First-principles data

We ran r2SCAN on the Zr2TiNi (110) surface in P4mm (thickness t = 6.5 Å) and found that its electron work function is 3.71 eV.

When the Ti2Si (11-20) surface in P63/mmc (thickness t = 8.8 Å) is calculated with mBEEF, the electron work function is 4.35 eV.

We ran HISS on a (010) film of NbW (about 11 Å thick ({100} on the underlying cubic axes), with Re for the outermost W) and found that its electron work function is 3.79 eV.

We ran r2SCAN+rVV10 on the (010) surface of Y2IrNi in P21/m (8.1 Å film) and found that its electron work function is 3.44 eV.

We ran r2SCAN on the (001) surface of Ir2Rh in I41/amd (11.4 Å film) and found that its electron work function is 5.36 eV.

We ran rMS-RPBEl on the CrAu8Ag2 (100) surface in P-1 (thickness t = 9.8 Å) (remark: not the ground state) and found that its electron work function is 4.73 eV.

When the CaYPd4Al2 (11-20) surface in P-6m2 (thickness t = 8.6 Å) is calculated with r2SCAN, the electron work function is 3.77 eV.

When a (001)-oriented slab of La5RuTe4 (approximately 10 Å thick, indexed in the ordered unit cell, with Fe on the outermost Ru sites) is calculated with PBEsol, the electron work function is 3.35 eV.

We ran HISS on the La2PdAl6 (10-10) surface in P-3m1 (thickness t = 15.7 Å) and found that its electron work function is 3.09 eV.

When the CrFe2Rh3 (010) surface in Cmmm (thickness t = 11.2 Å) is calculated with optB88-vdW (remark: doubtful), the electron work function is 4.71 eV.

We ran PBEsol on the SrPdGa2 (11-20) surface in R-3m (thickness t = 4.3 Å) and found that its electron work function is 3.64 eV.

We ran HISS on the PdAg2F5 (100) surface in C2/c (thickness t = 10.0 Å) and found that its electron work function is 6.35 eV.

When the Sc3SeS2 (100) surface in Immm (thickness t = 7.4 Å) is calculated with MGGAC, the electron work function is 3.06 eV.

We ran PBEsol on the FeRhS4 (010) surface in P21/c (thickness t = 11.0 Å) and found that its electron work function is 4.93 eV.

When the (001) surface of Y3Sc2 in C2/c (12.4 Å film) is calculated with r2SCAN, the electron work function is 3.12 eV.

When a (010)-oriented slab of Nb3MoRu2 (thickness ≈ 13 Å, indexed as {110} in the underlying cubic cell, Ir substituted for the outermost Ru) is calculated with HSE06, the electron work function is 4.57 eV.

When the (100) surface of CrIr in Cmmm (8.6 Å film) is calculated with r2SCAN+rVV10 (remark: doubtful: the run may have ended in a false, metastable or unconverged electronic or spin state), the electron work function is 4.40 eV.

When the MgSc2In (110) surface in Pmmm (thickness t = 5.2 Å) is calculated with HSE06, the electron work function is 3.70 eV.

We ran HSE06 on a (100)-oriented slab of Ti2ZnAl3 (approximately 8 Å thick, indexed in the ordered unit cell, with In on the outermost Al sites) and found that its electron work function is 4.35 eV.

We ran r2SCAN on a (10-10)-oriented slab of Zr2NiZn3 (approximately 9 Å thick, indexed in the ordered unit cell, with Li on the outermost Zn sites) (remark: doubtful) and found that its electron work function is 3.33 eV.

When the (11-20) surface of Y4N3 in R-3m (8.6 Å film) is calculated with PBEsol, the electron work function is 2.79 eV.

When the (110) surface of LaYCu2 in Fm-3m (5.0 Å film) is calculated with PBEsol, the electron work function is 2.83 eV.

We ran r2SCAN on the (0001) surface of Pt2Au in P-3m1 (13.9 Å film) and found that its electron work function is 5.90 eV.

When the ScPdAuAg (100) surface in I-4m2 (thickness t = 8.0 Å) is calculated with r2SCAN+D3(BJ), the electron work function is 4.17 eV.

When the Y2Pt6Si (100) surface in C2/m (thickness t = 9.3 Å) is calculated with vdW-DF3-opt1, the electron work function is 4.38 eV.

We ran SOGGA on the WRh3 (100) surface in I4/mmm (thickness t = 3.8 Å) and found that its electron work function is 4.82 eV.

When the (100) surface of TaB in Cmcm (9.8 Å film) is calculated with BEEF-vdW, the electron work function is 4.45 eV. Measurements on TaB (Cmcm) find a work function of 2.89 eV.

When the (100) surface of Se in Cmcm (12.4 Å film) is calculated with r2SCAN (remark: doubtful), the electron work function is 4.80 eV. Measurements on Se (gray, P3121) find a work function of 5.9 eV (listed as electronic, not thermal, work function).

We ran SOGGA on the (100) surface of BaAuAl2Ge in I4mm (11.1 Å film) and found that its electron work function is 3.40 eV.

When a (101)-oriented slab of Ca4PtAu (film thickness ~12 Å, {111}-oriented with respect to the parent cubic axes) is calculated with HLE17, the electron work function is 2.76 eV.

We ran TM on the CrRu2 (100) surface in Pnma (thickness t = 10.3 Å) and found that its electron work function is 4.50 eV.

When the NbPd (100) surface in C2/m (thickness t = 18.1 Å) is calculated with LDA, the electron work function is 4.65 eV.